## orthorhombic Cs2 S4 W1 (space group Pnma)
r2SCAN+rVV10 results
√⟨u_a²⟩ of Cs at 298 K: 0.161 angstrom
RMS atomic displacement (Cs, b axis, 298 K): 0.159 angstrom
root-mean-square displacement of cesium along the c axis at 298 K: 0.165 angstrom
√⟨u_a²⟩ of W at 298 K: 0.127 angstrom
RMS atomic displacement (W, b axis, 298 K): 0.124 angstrom
root-mean-square displacement of tungsten along the c axis at 298 K: 0.128 angstrom

## orthorhombic Ba2 Ge1 S4 (space group Pnma)
r2SCAN+rVV10 results
√⟨u_a²⟩ of Ba at 298 K: 0.112 angstrom
RMS atomic displacement (Ba, b axis, 298 K): 0.137 angstrom
root-mean-square displacement of barium along the c axis at 298 K: 0.155 angstrom
√⟨u_a²⟩ of Ge at 298 K: 0.097 angstrom
RMS atomic displacement (Ge, b axis, 298 K): 0.096 angstrom
root-mean-square displacement of germanium along the c axis at 298 K: 0.106 angstrom

## monoclinic Cr2 S4 Ti1 (space group C2/m)
r²SCAN results
√⟨u_a²⟩ of Cr at 298 K: 0.075 angstrom
RMS atomic displacement (Cr, b axis, 298 K): 0.073 angstrom
root-mean-square displacement of chromium along the c axis at 298 K: 0.070 angstrom
√⟨u_a²⟩ of Ti at 298 K: 0.073 angstrom
RMS atomic displacement (Ti, b axis, 298 K): 0.080 angstrom
root-mean-square displacement of titanium along the c axis at 298 K: 0.080 angstrom

## Nd2O2(O2) (space group C2/m)
r²SCAN results
√⟨u_a²⟩ of Nd at 298 K: 0.065 angstrom
RMS atomic displacement (Nd, b axis, 298 K): 0.065 angstrom
root-mean-square displacement of neodymium along the c axis at 298 K: 0.065 angstrom
√⟨u_a²⟩ of O at 298 K: 0.080 angstrom
RMS atomic displacement (O, b axis, 298 K): 0.082 angstrom
root-mean-square displacement of oxygen along the c axis at 298 K: 0.081 angstrom